With r2SCAN ΔSCF on r2SCAN+rVV10 geometries, we obtain for a C atom (in CH3AlCl; bonded to 3 H and Al) of reacted AlMe2Cl (split into CH3AlCl2 (with Cl from the slab, with no bond to the surface) and CH3 (on Si)) on Si(100)-(2×1), with one Cl on each dimer atom (coverage 0.85 per nm²) (remark: not checked against measurements; other products may be lower) a core-level C 1s binding-energy shift (relative to C bonded to 3 H and Al in gaseous AlMe2Cl) of -0.86 eV, an initial-state part of the C 1s shift (relative to C bonded to 3 H and Al in gaseous AlMe2Cl) of 0.38 eV and a final-state (screening) part of the C 1s shift (relative to C bonded to 3 H and Al in gaseous AlMe2Cl) of -1.24 eV.

Calculations on a (001) superlattice of perovskite SrTiO3 and CaHfO3 (1 and 1 cation planes in turn, stress-free, space group Pc, pseudocubic axes a ≤ b, single domain at 0 K and fixed strain) with LDA (remark: the same calculation in r2SCAN+rVV10 missed its lab check; the cell is polar, so this may be a frozen ferroelectric's response; omits the quantum motion that keeps real SrTiO3 non-polar) yield a permittivity between fields of ±1 MV/cm (normal to the layers) of 63.8, a polarization induced by 1 MV/cm (normal to the layers, in the stiffer sense) of 5.15 μC/cm², an energy density stored at 1 MV/cm (normal to the layers, in the stiffer sense) of 2.52 J/cm³, a polarization induced by 1 MV/cm (normal to the layers, in the softer sense) of 5.97 μC/cm² and an energy density stored at 1 MV/cm (normal to the layers, in the softer sense) of 3.07 J/cm³.

With transition-state theory on ωB97M-V//r2SCAN+rVV10 with a CCSD(T) cluster correction, we obtain for the etch step (*O)SiF3 + HF(g) + H2O(g) → *OH + H2O(g) + SiF4(g) (HF breaking the last Si-O back bond, with H2O as the proton's relay; once the site has reacted with 2 HF) on OH-covered amorphous SiO₂ (4.1 nm⁻²) (initial bond lengths at one Si site: Si–F 1.57, 1.57, 1.57 Å, Si–O 1.59 Å, cell area 1.45 nm²) (remark: r2SCAN+rVV10 missed its lab check on barriers; one patch of a glass that a learned potential made; one site of one small amorphous model; the products lie above the transition state; the surface is metastable, as it has a lower form) a log10 of the rate constant of crossing the barrier in s⁻¹ (from the adsorbed state, 25 °C) of 3.2, a log10 of the rate constant of crossing the barrier in s⁻¹ (from the adsorbed state, 250 °C) of 7.4 and a log10 of the rate constant of crossing the barrier in s⁻¹ (from the adsorbed state, 600 °C) of 9.6.

With ωB97X-D3(BJ), we obtain for gaseous AlH2(vinyl)⁺ (doublet, cation of: dihydrido(vinyl)aluminium) a Hirshfeld charge on the Al atom of 0.72 e, a Hirshfeld charge on each lone H on the central Al of -0.10 e, a Hirshfeld charge on the vinyl ligand of 0.47 e, a Hirshfeld spin population on the Al atom of 0.10, a Hirshfeld spin population on each lone H on the central Al of 0.03 and a Hirshfeld spin population on the vinyl ligand of 0.88.

With PBEsol, we obtain for the band of the symmetric N-C stretch of CH3 bonded to N (mixed with the rock of CH3 bonded to N; 3 modes per cell) at the reacting site after the step O-H* + Hf(NMe2)4 → O-Hf(NMe2)3* + HNMe2 on Ge(100)-(2×1), with one OH and one H on each dimer, and every OH on the same side of the row (1.3 nm² cell) (remark: the product may have lower forms) a mean length of the stretching bonds of 1.449 Å.

Calculations on dissociation of adsorbed cyclo[CCCH₂CH₂CCCH₂CH] into cyclo[CCCH₂CH₂CCCHCH]* and H* on Ru(0001) with harmonic transition-state theory on r2SCAN+rVV10//rev-vdW-DF2 (remark: the same calculation in rev-vdW-DF2 missed its lab check on barriers) yield a log10 of the forward rate constant in s⁻¹ (200 °C) of 7.8, a log10 of the forward rate constant in s⁻¹ (300 °C) of 8.8, a log10 of the forward rate constant in s⁻¹ (400 °C) of 9.5 and a log10 of the backward rate constant in s⁻¹ (300 °C, per site at unit coverages) of 4.9.

With transition-state theory on HSE06-D3(BJ)//r2SCAN+rVV10, we obtain for the reaction C5H9O2* + H* → tBuCOOH at a full inhibitor layer of pivalic acid (bound by tBuCOOH + OH* → C5H9O2* + H2O; 3.6 per nm²) on amorphous Al₂O₃ with 7.2×10¹⁴ OH/cm² (surface cell area 1.11 nm²) (remark: r2SCAN+rVV10 missed its lab check on layers' densities and losses; one patch of a glass that a learned potential made; the loss may only thin the layer; the slab has a lower form) a log10 of the net rate per site in s⁻¹, ignoring competing reactions (150 °C) of 0.4, a log10 of the net rate per site in s⁻¹, ignoring competing reactions (250 °C) of 3.9, a log10 of the net rate per site in s⁻¹, ignoring competing reactions (350 °C) of 5.9 and a log10 of the net rate per site in s⁻¹, ignoring competing reactions (450 °C) of 7.1.

Calculations on the reaction RuCpEt(CO)2 → Ru(C5H5)(CO)2* + Et* (RuCpEt(CO)2 = dicarbonyl(cyclopentadienyl)(ethyl)ruthenium) on Cu₂O(100) with 5.6 bridging OH per 100 Å² (model for the native oxide on copper) (lateral cell area 1.43 nm², under 10 Pa of gas) with transition-state theory on optB88-vdW//r2SCAN+rVV10 (remark: r2SCAN+rVV10 missed its lab check on sticking probabilities; the path runs on past a lower product; the product can fall back, so it assumes a further step that takes 1 s; the saddle covers only part of the step; with estimated vibrations) yield a log10 of the net rate per site in s⁻¹, ignoring competing reactions (150 °C) of -19.3, a log10 of the net rate per site in s⁻¹, ignoring competing reactions (250 °C) of -18.4, a log10 of the net rate per site in s⁻¹, ignoring competing reactions (350 °C) of -17.8 and a log10 of the net rate per site in s⁻¹, ignoring competing reactions (450 °C) of -17.4.

With optB88-vdW//rev-vdW-DF2, we obtain for HCOO adlayer on the Rh(211) surface (supercell area of 1.07 nm²) a mean formation energy per adsorbate (7.5 per nm², against H2O(g), CH4(g) and H2(g)) of 1.10 eV, a mean formation energy per adsorbate (8.4 per nm², against H2O(g), CH4(g) and H2(g)) of 1.24 eV, a mean formation energy per adsorbate (9.4 per nm², against H2O(g), CH4(g) and H2(g)) of 1.49 eV and a mean formation energy per adsorbate (11.2 per nm², against H2O(g), CH4(g) and H2(g)) of 1.84 eV.

With HSE06 on r2SCAN+rVV10 geometries, we obtain for cubic zinc-blende AlN with 4.17% of the cations substituted by Mg and 2.08% by V (fully relaxed, single Al₄₅Mg₂VN₄₈ SQS) (remark: not checked against measurements) an energy relative to the wurtzite phase of 63.7 meV per formula unit.

With r2SCAN with HSE06 band edges, we obtain for substitutional C on the O site in YAG (YAG) (space group Ia3̄d, No. 230) (remark: an unsure finite-size correction; a charge may not be stable; the host's gap may be too narrow) a transition level above valence band (+4/+3) of 2.51 eV, a transition level below conduction band (+4/+3) of 3.74 eV, a transition level above valence band (+3/+2) of 2.62 eV and a transition level below conduction band (+3/+2) of 3.63 eV.

With rev-vdW-DF2, we obtain for Al(CH3CH(CH2)CH3)Cp adsorbed on Al-terminated θ-CuAl2(001) (remark: a bond is so stretched that an adsorbate may be little more than its pieces) a shortest bond from adsorbate Al to surface Al of 2.59 Å, a shortest bond from adsorbate C to surface Al of 2.02 Å, a Al-C bond length within the adsorbate of 2.00 Å and a longest C-C bond length within the adsorbate of 1.56 Å.

With LAK on r2SCAN geometries, we obtain for an In atom (bonded to 5 O at 2.04 to 2.42 Å) in low-density non-crystalline InGaZnO₄ (mass density 5.24 g/cm³) (undefected host, quenched structure no. 1) (remark: such values missed their lab check, which had only other elements; a learned potential made the glass) a quadrupole coupling C_Q of ¹¹⁵In of 208 MHz.

Calculations on one chlorine atom incorporated on the ruthenium sublattice of RuAl at 4.3 Å below the aluminum-terminated (100) face with rev-vdW-DF2 (remark: this method missed its lab check on pure metals) yield a substitution energy (Cl taken from gaseous HCl minus ½ H2, Ru returned to solid Ru) of 3.20 eV.

Calculations on the gas-phase reaction GaMe2(SiH3) → GaMe(SiH3) + Me with r2SCAN-D4//PBE0-D3(BJ) (remark: not checked against measurements) yield a bond dissociation enthalpy at 298 K of 283.5 kJ/mol.

With optB88-vdW//rev-vdW-DF2, we obtain for CO overlayer on NiAl(110) with both Al and Ni exposed (supercell area of 0.94 nm²) (remark: not checked against measurements) a mean adsorption energy per adsorbate (negative if bound) (12.8 per nm²) of -0.91 eV.

With HSE06 on r2SCAN geometries, we obtain for a Ga atom (bonded to 4 O; 3.97 Å from the defect) at an O vacancy holding one H (charge +1; as H on metal; the missing O was bonded to 1 In and 2 Ga; nearest metals In at 1.9 Å, Ga at 2.4 Å, Ga at 2.7 Å, Zn at 3.2 Å and Zn at 3.3 Å) in amorphous 2:1:1 indium-gallium-zinc oxide (remark: such values missed their lab check; a learned potential made the glass) a quadrupole coupling C_Q of ⁷¹Ga of -18.4 MHz.

Calculations on the reaction Co* + 2 Hhfac(g) → Co vacancy holding 2 H + Co(hfac)2(g) at a top Co atom (originally bonded to 5 O) on pristine CoO(100) surface (1.42 nm² supercell) with HSE06-D3(BJ)//r2SCAN+rVV10 (remark: r2SCAN+rVV10 missed its lab check on which materials etch; a structure isn't fully relaxed; another spin state is close in energy) yield an overall reaction energy per atom removed of -0.41 eV.

With harmonic transition-state theory on optB88-vdW//rev-vdW-DF2, we obtain for CH₃CHCHC* → CH₃CCHC* + H* on Ni/Si-terminated NiSi(111) (remark: the same calculation in rev-vdW-DF2 missed its lab check on barriers) a log10 of the forward rate constant in s⁻¹ (200 °C) of 6.2, a log10 of the forward rate constant in s⁻¹ (300 °C) of 7.4, a log10 of the forward rate constant in s⁻¹ (400 °C) of 8.3 and a log10 of the backward rate constant in s⁻¹ (300 °C, per site at unit coverages) of 2.3.

Calculations on the reaction Mo((CH3)3CN)2(N(CH3)2)* → Mo((CH3)3CN)2* + N(CH3)2* on Mo/N-terminated β-Mo2N(001) with rev-vdW-DF2 (remark: this method puts whole depositions too far uphill; the program warned about an electronic state) yield a reaction energy (each species adsorbed separately) of -0.10 eV.

Calculations on the isolated neutral Na–Co diatomic system (lowest state found, V(r)/(Z_1Z_2e²/4πε_0r)) with scalar-relativistic r2SCAN (remark: not checked against measurements; r2SCAN's free Co atom has a configuration that isn't the lowest in CCSD(T)) yield a screening function (0.8 Å apart) of 0.0235, a screening function (0.9 Å apart) of 0.0165, a screening function (1 Å apart) of 0.0113, a screening function (1.1 Å apart) of 0.00766, a screening function (1.2 Å apart) of 0.00529 and a screening function (1.3 Å apart) of 0.00361.

Calculations on the reaction Hf* + F* + HI(g) → HfI* + HF(g) at a top Hf atom (originally bonded to 6 F) on HfF4(100) (1.52 nm² cell) with HSE06-D3(BJ)//r2SCAN+rVV10 (remark: not checked against measurements) yield a reaction energy of the ligand's uptake of 0.22 eV.

With HSE06 on r2SCAN geometries, we obtain for an O atom (bonded to 1 In and 2 Ga; 3.95 Å from the defect) at interstitial H (charge +1; as a hydroxyl; nearest metals Ga at 2.4 Å, Zn at 2.4 Å, Ga at 2.6 Å, In at 2.9 Å and Ga at 3.1 Å) in amorphous 1:3:6 indium-gallium-zinc oxide (remark: such values missed their lab check; a learned potential made the glass) a quadrupole coupling C_Q of ¹⁷O of 4.90 MHz.

Calculations on *Ta(NH₃)Cl → *Ta(HCl)(NH₂) on ε-TaN(101̄1) (N-terminated) with harmonic transition-state theory on rev-vdW-DF2 (remark: this method missed its lab check on barriers; only an estimate, as no saddle converged) yield a log10 of the forward rate constant in s⁻¹ (200 °C) of -3.0, a log10 of the forward rate constant in s⁻¹ (300 °C) of -0.2, a log10 of the forward rate constant in s⁻¹ (400 °C) of 1.7 and a log10 of the backward rate constant in s⁻¹ (300 °C) of 12.3.